When RuCp2 adsorbed on Ge(110), with one H on each top Ge atom (molecular adsorption, coverage 0.74 nm⁻²) is calculated with r²SCAN+rVV10, the adsorbate charge state from Bader charge analysis (net charge, electron gain negative) is -0.01 e and the vacuum level shift ΔE_vac due to adsorption is -0.12 eV. We ran HSE06 on r²SCAN geometries on zinc interstitial at the Ga-core Lomer edge dislocation in gallium monoarsenide (GaAs) (F-43m) (Burgers vector 1/2⟨110⟩, line along ⟨110⟩, glide plane (001), core structure: 5/7 ring, one defect per 16.0 Å of line) (remark: the same calculation in r2SCAN missed its lab check in Si; may be much too strong, as the cell's other dislocations add to the shear; includes the potential of a charged line, which depends on the cell; the crystal between the cell's cores is strongly sheared) and found that its defect–dislocation binding energy at EF = EV + 0.28 eV, positive for attraction is 1.44 eV and its defect–dislocation binding energy at EF = EV + 0.69 eV, positive for attraction is 1.53 eV.